Calculated properties

| crystal | symmetry | system | method | remark | result | measured |
|---|---|---|---|---|---|---|
| Ni3AuCu2Sn2 | Pm, monoclinic | -2.4% (001) biaxial strain | PBEsol | - | electronic DOS in a window of about ±0.2 eV centered on the Fermi energy 0.466 states/eV per atom; strain energy 6.986 meV per atom; avg. in-plane stress (+ = tension) -1.452 GPa | - |
| VBC | P-6m2 | +2.4% biaxial strain in the (11-20) plane, other dimensions held | r2SCAN | - | electronic DOS in a window of about ±0.2 eV centered on the Fermi energy 0.582 states/eV per atom; ⟨vF⟩ 4.071 10⁵ m/s | - |
| CuPt-ordered InGaSb2 | R3m, rhombohedral | +2% (11-20) biaxial strain | PW91 | - | electronic DOS in a window of about ±0.2 eV centered on the Fermi energy 0.031 states/eV per atom | - |
| PtNiSi2 | Pmn21, orthorhombic | - | PW91 | - | electronic DOS in a window of about ±0.2 eV centered on the Fermi energy 0.271 states/eV per atom | - |
| InP | I4/mcm | - | PBE | - | electronic DOS in a window of about ±0.2 eV centered on the Fermi energy 0.600 states/eV per atom | - |
| TiZrS3O | Amm2, orthorhombic | - | PBE | doubtful | electronic DOS in a window of about ±0.2 eV centered on the Fermi energy 0.071 states/eV per atom | - |
| AuSn2Sb2 | C222 | - | PBEsol+D3(BJ) | - | electronic DOS in a window of about ±0.2 eV centered on the Fermi energy 0.469 states/eV per atom | - |
| Cd3SeTe2 | P-3m1, trigonal | at p = 3 GPa | PBEsol | doubtful | electronic DOS in a window of about ±0.2 eV centered on the Fermi energy 0.338 states/eV per atom | - |
| Nb2MnSi6 | C222, orthorhombic | +3% (001) biaxial strain | r2SCAN | - | electronic DOS in a window of about ±0.2 eV centered on the Fermi energy 0.371 states/eV per atom; near-EF spin polarization 0.79 %; maximum local spin moment 2.536 μ_B | - |
| IrSn4 | Ccce, orthorhombic | -1.5% (001) biaxial strain | r2SCAN | doubtful | electronic DOS in a window of about ±0.2 eV centered on the Fermi energy 0.392 states/eV per atom; strain energy 5.153 meV per atom | - |
| FeCoNi2 | Pmma, orthorhombic | -1.6% (001) biaxial strain | PBE | - | electronic DOS in a window of about ±0.2 eV centered on the Fermi energy 0.683 states/eV per atom; near-EF spin polarization -49.70 %; maximum local spin moment 2.699 μ_B | - |
| Sr3Al2Sn2 | Immm | - | PBEsol | - | electronic DOS in a window of about ±0.2 eV centered on the Fermi energy 0.316 states/eV per atom | - |
| L10 NiFe | P4/mmm | -0.75% uniaxial strain along [001] | r2SCAN | - | electronic DOS in a window of about ±0.2 eV centered on the Fermi energy 0.627 states/eV per atom; ⟨vF⟩ 4.913 10⁵ m/s; near-EF spin polarization -52.36 %; maximum local spin moment 2.938 μ_B | unstrained Fe0.5Ni0.5 (alloy, Fm-3m): ordered moment 2.6 μB (for Fe, neutron diffraction and magnetometry) |
| LuRhCo | Imma, orthorhombic | +3% (001) biaxial strain | RPBE | - | electronic DOS in a window of about ±0.2 eV centered on the Fermi energy 1.061 states/eV per atom; near-EF spin polarization -31.62 %; maximum local spin moment 1.307 μ_B | - |
| Ti2Si2MoC5 | R3m, rhombohedral | - | LDA | - | electronic DOS in a window of about ±0.2 eV centered on the Fermi energy 0.370 states/eV per atom | - |
| hcp Au | P63/mmc | +0.5% biaxial strain in the (11-20) plane | LDA | doubtful | electronic DOS in a window of about ±0.2 eV centered on the Fermi energy 0.316 states/eV per atom | - |